DFT results

formula & space group & system & theory & remark & result \\
\hline
Zn$_{8}$Se$_{3}$Te$_{5}$ & Cm & - & PBEsol & - & lattice constant a 28.34 Å; lattice constant b 4.172 Å; lattice constant c 7.219 Å \\
IrAlF6 & R-3 & - & PET-MAD-S 1.6 (machine-learned potential) & - & bulk modulus 52 GPa \\
cubic SnTe & - & W$_{\mathrm{Sn}}$, 1 of 16 replaced & HLE17 & - & net spin moment of the cell 3.991 μB; largest spin moment on one atom 2.839 μB \\
AgIn$_{4}$ & I4/m & - & optB88-vdW & doubtful: it includes the strain energy of another functional's geometry & formation energy 0.07 eV per atom \\